First-principles data

LiBiV2O7 (C2, monoclinic) by PET-OMAD-S (machine-learned potential) => volume 13.7 Å³ per atom